Simulation summary

* CoMnVGe (No. 99): DFT (LDA) electronic DOS in a window of about ±0.2 eV centered on the Fermi energy 0.814 states/eV per atom, Fermi velocity averaged over the Fermi surface 2.069 10⁵ m/s
* AuRuCa₂O₆ (No. 146): HLE16 net magnetic moment μ 0.1 μB/atom
* Nb2Mg (I4/mmm): HISS lowest zone-centre optic mode frequency (negative when imaginary) 189.5 cm-1
* GaZnCo₄N₂ (No. 187): PET-OMat-S (machine-learned potential) formation energy from the elements 0.0 eV/atom